Ag2ZnSiSe2Te2 [C2], -2% uniaxial strain along [100]; DFT (PBEsol) (remark: doubtful: the gap is so narrow that the bands may be inverted); electron effective mass: 0.06 m_0